First-principles data

Formula & Space group & Case & Functional & Remark & Lowest eigenvalue of the saddle-point elastic dipole tensor relative to the orientation-averaged ground state (positive for lattice expansion) [eV] & Middle principal value of the elastic dipole difference between the transition state and the orientational average of the ground state, positive for expansion [eV] & Largest eigenvalue of ΔP_ij = P_ij(saddle) − ⟨P_ij(ground state)⟩ averaged over orientations (positive for lattice expansion) [eV] \\
\hline
alpha-tantalum & - & diffusion of the Cr_Ta-V_Ta complex, path: the lowest for long-range travel & RPBE & the same calculation in PBEsol missed its lab check & 4.0 & 4.0 & 4.6 \\
B4 zinc oxide & - & Pd interstitial migration, path: the lowest for long-range travel, charge 0 & r2SCAN meta-GGA & a rival form or path lies close; not checked against measurements & -0.9 & 0.8 & 1.2 \\
3C-gallium phosphide & - & Be interstitial migration, path: the lowest for long-range travel, charge +2 & GGA-PBEsol & not checked against measurements & -2.2 & -2.0 & 1.9 \\
HfSiO4 & I41/amd & As migration by the interstitial mechanism, path: the lowest for long-range travel, charge +3 & HSE06 hybrid DFT & a rival form or path lies close; not checked against measurements & -9.1 & -0.2 & 7.4 \\
CuAu-I ordered InGaAs2 & - & vanadium interstitial migration, an ordered alloy, path: the lowest for long-range travel within one plane, charge +2 & GGA-PBEsol & an unconfirmed saddle; not checked against measurements & 3.3 & 5.1 & 6.6 \\
periclase (magnesium oxide) & - & S interstitial migration, path: the lowest for long-range travel within one plane, charge +2 & GGA-PBEsol & a rival form or path lies close; not checked against measurements & -14.3 & -0.4 & 8.9 \\
cubic yttrium oxide & Ia-3 & Ag interstitial migration, path: the lowest for long-range travel, charge +1 & GGA-PBEsol & a rival form or path lies close; not checked against measurements & -7.0 & 3.9 & 6.3 \\
θ-alumina & C2/m & K interstitial migration, path: the lowest for long-range travel along one line, charge +1 & HSE06 hybrid DFT & not checked against measurements & -23.8 & 8.0 & 17.1 \\